Simulation summary

N occupying the oxygen site in amorphous 3:1:1 In-Ga-Zn oxide, at the oxygen site bound to zinc at 1.91 and 1.94 Å and to indium at 2.10 Å before defect formation
functional: DFT (r2SCAN)
remark: a learned potential made the glass; not checked against measurements, and a related check on crystals missed; a single hole may be bound too weakly; one site in one model; may include the glass's own relaxation; includes a lasting rearrangement of the glass; in a larger cell the conduction band may take its electrons
effective correlation energy U: 1.09 eV

breaking of the zinc–oxygen bond by aqueous HF2⁻ in the Zn(OH)(H2O)2–OIn(OH)2(H2O) cluster model of indium, gallium, zinc or tin oxide (for example IGZO or ITO), 3 additional explicit H₂O, etchant at 1 mol L⁻¹, path starting with binding of the new group at the metal center
functional: PBE0-D3(BJ)/SMD//B3LYP-D4
remark: this method missed its lab check; the metal has fewer neighbors than in many solids, so may react far more easily than its film; the metal may hold too few waters; ωB97M-V's barriers on metals are below measured ones; forms with a further bridge, which can be much lower, were left out
Gibbs energy barrier at 25 °C (largest rise from the reactants or any minimum reached first): 40.0 kJ/mol
log10 of the Eyring rate per bond in s⁻¹ (25 °C, 1 mol/L of etchant): 5.8